Calculated properties

DFT (r2SCAN) run on tetragonal CuSb₂Sm (P4/nmm) finished: states at the Fermi level = 0.29 per eV per atom
DFT (r2SCAN) run on Ho2Cu2In (P4/mbm) finished: states at the Fermi level = 0.75 per eV per atom
DFT (r2SCAN) run on orthorhombic Mg₆SnZn₅ (Immm) finished: states at the Fermi level = 0.32 per eV per atom
DFT (r2SCAN) run on cubic LuPb₃ (Pm3̄m) finished: states at the Fermi level = 0.62 per eV per atom
DFT (r2SCAN) run on ScNiRhAl (F-43m) finished: states at the Fermi level = 0.67 per eV per atom
DFT (r2SCAN) run on tetragonal O₅Sc₄ (I4/m) finished: states at the Fermi level = 0.33 per eV per atom
DFT (r2SCAN) run on La5CoGa (C2/c) finished: states at the Fermi level = 0.83 per eV per atom
DFT (r2SCAN) run on tetragonal LaMoN₃ (P4mm) finished: states at the Fermi level = 0.099 per eV per atom
DFT (r2SCAN) run on orthorhombic Ce₂CuGe₆ (Amm2) finished: states at the Fermi level = 0.50 per eV per atom
DFT (r2SCAN) run on rhombohedral NTi₃ (R3̄c) finished: states at the Fermi level = 0.75 per eV per atom
DFT (r2SCAN) run on monoclinic Ca₂Ga₂Ir (C2/m) finished: states at the Fermi level = 0.43 per eV per atom
DFT (r2SCAN) run on orthorhombic AsCoSc₂ (Amm2) finished: states at the Fermi level = 0.28 per eV per atom